DFT results

Ni on Y's site in YAG (Y3Al5O12) (Ia-3d) was studied in DD-RSH-CAM, where its r_min(Ni–O), charge state q = -1 equals 2.06 Å, its off-center displacement of Ni (charge state -1) equals 0.55 Å, its r_min(Ni–O), charge state q = -2 equals 2.03 Å and its off-center displacement of Ni (charge state -2) equals 0.88 Å.